Computed values

We ran r²SCAN on Ba3Pt8Ag [R3m, no. 160] and found that its mean Bader basin volume V_Bader of Ba is 21.1 Å3, its mean Bader basin volume V_Bader of Pt is 20.2 Å3 and its mean Bader basin volume V_Bader of Ag is 18.6 Å3.
When Rb2CoTe2 [Ibam, no. 72] is calculated with r2SCAN+rVV10, the mean Bader basin volume V_Bader of Rb is 31.2 Å3, the mean Bader basin volume V_Bader of Co is 15.5 Å3 and the mean Bader basin volume V_Bader of Te is 53.7 Å3.
We ran r²SCAN on ditantalum carbide (Ta2C) [Pbcn, no. 60] and found that its mean Bader basin volume V_Bader of Ta is 15.0 Å3 and its mean Bader basin volume V_Bader of C is 11.3 Å3.
We ran r2SCAN+U on BiMn2O2(AsO4) [Pnma, no. 62] and found that its mean Bader basin volume V_Bader of Bi is 21.0 Å3, its mean Bader basin volume V_Bader of Mn is 11.4 Å3, its mean Bader basin volume V_Bader of As is 7.8 Å3 and its mean Bader basin volume V_Bader of O is 14.7 Å3.
When Nb4Mo2Ga3C3 [C2/c, no. 15] is calculated with r²SCAN, the mean Bader basin volume V_Bader of Nb is 13.5 Å3, the mean Bader basin volume V_Bader of Mo is 14.3 Å3, the mean Bader basin volume V_Bader of Ga is 18.2 Å3 and the mean Bader basin volume V_Bader of C is 10.4 Å3.
We ran r2SCAN+U on MnSn3(PO4)4 [Pm, no. 6] and found that its mean Bader basin volume V_Bader of Mn is 10.9 Å3, its mean Bader basin volume V_Bader of Sn is 13.1 Å3, its mean Bader basin volume V_Bader of P is 2.8 Å3 and its mean Bader basin volume V_Bader of O is 15.7 Å3.
When Ti2MoCo [P4/mmm, no. 123] is calculated with r²SCAN, the mean Bader basin volume V_Bader of Ti is 10.2 Å3, the mean Bader basin volume V_Bader of Mo is 20.2 Å3 and the mean Bader basin volume V_Bader of Co is 17.5 Å3.
When Mg2MnGa3 [Cmcm] is calculated with r²SCAN, the mean Bader basin volume V_Bader of Mg is 6.8 Å3, the mean Bader basin volume V_Bader of Mn is 17.2 Å3 and the mean Bader basin volume V_Bader of Ga is 23.6 Å3.
We ran r²SCAN on D022 TaAl3 [I4/mmm] and found that its mean Bader basin volume V_Bader of Ta is 24.1 Å3 and its mean Bader basin volume V_Bader of Al is 12.8 Å3.
We ran r²SCAN on Ru2CrGe [P4/mmm, no. 123] and found that its mean Bader basin volume V_Bader of Ru is 15.9 Å3, its mean Bader basin volume V_Bader of Cr is 9.5 Å3 and its mean Bader basin volume V_Bader of Ge is 12.3 Å3.
We ran r²SCAN on Cu2Nb8O21 [C2/m, no. 12] and found that its mean Bader basin volume V_Bader of Cu is 11.5 Å3, its mean Bader basin volume V_Bader of Nb is 8.9 Å3 and its mean Bader basin volume V_Bader of O is 11.8 Å3.
We ran r²SCAN on Y2PtCu [Pmn21, no. 31] and found that its mean Bader basin volume V_Bader of Y is 16.4 Å3, its mean Bader basin volume V_Bader of Pt is 31.8 Å3 and its mean Bader basin volume V_Bader of Cu is 22.7 Å3.
When Ti4MnAl3 [P4/mmm] is calculated with r²SCAN, the mean Bader basin volume V_Bader of Ti is 12.1 Å3, the mean Bader basin volume V_Bader of Mn is 16.4 Å3 and the mean Bader basin volume V_Bader of Al is 19.4 Å3.
When C10H12F6NO2P [P-1, no. 2] is calculated with r2SCAN+rVV10, the mean Bader basin volume V_Bader of C is 9.8 Å3, the mean Bader basin volume V_Bader of H is 4.7 Å3, the mean Bader basin volume V_Bader of P is 2.1 Å3, the mean Bader basin volume V_Bader of O is 17.8 Å3, the mean Bader basin volume V_Bader of N is 10.6 Å3 and the mean Bader basin volume V_Bader of F is 14.3 Å3.
When Ba2CaAg2CuF14 [C2/c, no. 15] is calculated with r2SCAN+U, the mean Bader basin volume V_Bader of Ag is 12.3 Å3, the mean Bader basin volume V_Bader of Ba is 23.5 Å3, the mean Bader basin volume V_Bader of Ca is 11.4 Å3, the mean Bader basin volume V_Bader of Cu is 9.1 Å3 and the mean Bader basin volume V_Bader of F is 13.7 Å3.
We ran r²SCAN on Ta3Nb2Pt [P4/mmm, no. 123] and found that its mean Bader basin volume V_Bader of Ta is 16.9 Å3, its mean Bader basin volume V_Bader of Nb is 16.6 Å3 and its mean Bader basin volume V_Bader of Pt is 21.4 Å3.